DFT results

Within B3LYP-D4/C-PCM with no outer waters, aqueous [Hg(C3H4N2)2(H2O)2]²⁺ (roughly seesaw, singlet, ligand bound by 2 ring N, protonated at ring N ×2; ligand, in any protonation state: imidazole) is found to have a Hg–N_ring bond distance of 2.056 Å, a min. Hg–water bond length of 2.731 Å and a longest Hg–O(aqua) distance of 2.738 Å.